Task: estimate the r²SCAN result for Al<sub>4</sub>Cu<sub>8</sub>In<sub>4</sub>PTe<sub>15</sub> [P1].
Answer: formation energy -0.37 eV/atom

Task: estimate the HSE result for BaO<sub>12</sub>Sr<sub>3</sub>Ti<sub>4</sub> [Amm2].
Answer: formation energy -3.26 eV/atom

Q: What does r²SCAN give for In<sub>4</sub>Mg<sub>7</sub> [P-6m2]?
A: The formation energy is -0.12 eV/atom.

Q: What does r²SCAN+rVV10 give for IrPtTe<sub>3</sub> [R-3m]?
A: The formation energy is -0.33 eV/atom.